* amorphous ternary oxide containing indium and zinc in a mole ratio of 1 to 5, Zn atom (bonded to 4 O at 1.94 to 2.06 Å), defect-free, quenched sample 3: DFT-r2SCAN (remark: such values missed their lab check; a learned potential made the glass) ⁶⁷Zn quadrupole coupling C_Q (eQV_zz/h) 19.4 MHz, quadrupolar asymmetry 0.85
* amorphous ternary oxide containing gallium and zinc in a mole ratio of 5 to 1, Zn atom (bonded to 4 O; 3.62 Å from the defect) at an O vacancy holding one H (charge +1; as H on metal; the missing O was bonded to 3 Ga and 1 Zn; nearest metals Ga at 1.7 Å, Ga at 2.1 Å, Ga at 2.3 Å, Zn at 2.8 Å and Ga at 3.5 Å): HSE06 on r2SCAN geometries (remark: such values missed their lab check; a learned potential made the glass) ⁶⁷Zn quadrupole coupling C_Q (eQV_zz/h) -15.4 MHz
* amorphous phase of In-Ga-Zn-O with 3:2:1 cation stoichiometry, Zn atom (bonded to 4 O at 1.91 to 2.12 Å), defect-free, quenched sample 4: DFT-r2SCAN (remark: such values missed their lab check; a learned potential made the glass) ⁶⁷Zn quadrupole coupling C_Q (eQV_zz/h) 32.1 MHz, quadrupolar asymmetry 0.45
* amorphous ternary oxide containing gallium and zinc in a mole ratio of 1 to 5, Zn atom (bonded to 4 O at 1.94 to 2.01 Å), defect-free, quenched sample 3: DFT-r2SCAN (remark: such values missed their lab check; a learned potential made the glass) ⁶⁷Zn quadrupole coupling C_Q (eQV_zz/h) -9.3 MHz, quadrupolar asymmetry 0.47
* amorphous In-Ga-Zn oxide (In:Ga:Zn = 1:2:1), Zn atom (bonded to 3 O; to 4 O without the defect; 2.49 Å from the defect) at interstitial H (charge -1; as a hydroxyl; nearest metals Zn at 2.5 Å, Ga at 2.5 Å, Ga at 2.6 Å, Zn at 2.9 Å and Ga at 3.1 Å): DFT-r2SCAN (remark: such values missed their lab check; a learned potential made the glass; it may ionize in a larger cell; metals trap two of the electrons, and in HSE06 such forms are almost never as stable as charge +1; includes a lasting rearrangement of the glass) ⁶⁷Zn quadrupole coupling C_Q (eQV_zz/h) 23.9 MHz, quadrupolar asymmetry 0.68
* amorphous ternary oxide containing indium and zinc in a mole ratio of 1 to 3, Zn atom (bonded to 4 O; 3.96 Å from the defect) at an O vacancy (charge 0; the missing O was bonded to 3 In and 1 Zn; nearest metals In at 1.8 Å, In at 2.0 Å, Zn at 2.5 Å, In at 2.7 Å and In at 3.5 Å): DFT-r2SCAN (remark: such values missed their lab check; a learned potential made the glass; it may ionize in a larger cell; the sign means little, as η is near 1) ⁶⁷Zn quadrupole coupling C_Q (eQV_zz/h) 22.9 MHz, quadrupolar asymmetry 0.91
* amorphous phase of In-Ga-Zn-O with 4:1:1 cation stoichiometry, Zn atom (bonded to 4 O; 2.66 Å from the defect) at interstitial H (charge -1; as H on metal; nearest metals Ga at 1.6 Å, Zn at 1.8 Å, In at 2.5 Å, Zn at 2.7 Å and Ga at 3.1 Å): DFT-r2SCAN (remark: such values missed their lab check; a learned potential made the glass; usually not the lowest form at this charge; includes a lasting rearrangement of the glass) ⁶⁷Zn quadrupole coupling C_Q (eQV_zz/h) -20.2 MHz, quadrupolar asymmetry 0.42
* amorphous ternary oxide containing indium and zinc in a mole ratio of 5 to 1, Zn atom (bonded to 4 O; 3.86 Å from the defect) at interstitial H (charge +1; as a hydroxyl; nearest metals Zn at 2.4 Å, In at 2.6 Å, In at 2.7 Å, In at 2.8 Å and Zn at 2.8 Å): HSE06 on r2SCAN geometries (remark: such values missed their lab check; a learned potential made the glass) ⁶⁷Zn quadrupole coupling C_Q (eQV_zz/h) 24.7 MHz
* amorphous ternary oxide containing indium and zinc in a mole ratio of 2 to 1, Zn atom (bonded to 4 O and 1 H; to 4 O without the defect; 1.74 Å from the defect) at an O vacancy holding one H (charge -1; as H on metal; the missing O was bonded to 2 In and 1 Zn; nearest metals In at 1.4 Å, In at 2.0 Å, Zn at 3.1 Å, Zn at 3.2 Å and In at 3.7 Å): DFT-r2SCAN (remark: such values missed their lab check; a learned potential made the glass; metals trap two of the electrons, and in HSE06 such forms are almost never as stable as charge +1; includes a lasting rearrangement of the glass; the sign means little, as η is near 1) ⁶⁷Zn quadrupole coupling C_Q (eQV_zz/h) 14.1 MHz, quadrupolar asymmetry 0.90
* amorphous phase of In-Ga-Zn-O with 1:3:6 cation stoichiometry, Zn atom (with a share of the trapped electrons; neighbours O at 2.00, 2.02 and 2.05 Å; nearest metal Zn at 2.53 Å; 1.69 Å from the defect) at an O vacancy (charge 0; the missing O was bonded to 1 Ga and 3 Zn; nearest metals Zn at 1.7 Å, Zn at 1.7 Å, Zn at 1.9 Å, Ga at 2.1 Å and Ga at 3.3 Å): LAK on r2SCAN geometries (remark: such values missed their lab check; a learned potential made the glass) ⁶⁷Zn quadrupole coupling C_Q (eQV_zz/h) -13.3 MHz, quadrupolar asymmetry 0.66
* glassy InGaZnO₄, Zn atom (bonded to 4 O; 2.67 Å from the defect) at interstitial H (charge -1; as H on metal; nearest metals Ga at 1.7 Å, Zn at 1.7 Å, Zn at 2.7 Å, Ga at 3.3 Å and Ga at 3.3 Å): DFT-r2SCAN (remark: such values missed their lab check; a learned potential made the glass; usually not the lowest form at this charge; includes a lasting rearrangement of the glass) ⁶⁷Zn quadrupole coupling C_Q (eQV_zz/h) -19.8 MHz, quadrupolar asymmetry 0.76
* amorphous phase of In-Ga-Zn-O with 3:1:1 cation stoichiometry, Zn atom (with a share of the trapped electrons; neighbours O at 1.96 and 2.06 Å; nearest metal Zn at 2.51 Å; 1.87 Å from the defect) at an O vacancy with one H 2.1 Å away (charge -1; as H on metal; the missing O was bonded to 1 In and 3 Zn; the metals nearest to the vacant site are Zn at 1.6 Å, Zn at 1.9 Å, In at 2.0 Å, Zn at 2.7 Å and Zn at 3.3 Å): LAK on r2SCAN geometries (remark: such values missed their lab check; a learned potential made the glass; it may ionize in a larger cell; metals trap two of the electrons, and in HSE06 such forms are almost never as stable as charge +1) ⁶⁷Zn quadrupole coupling C_Q (eQV_zz/h) 38.0 MHz, quadrupolar asymmetry 0.57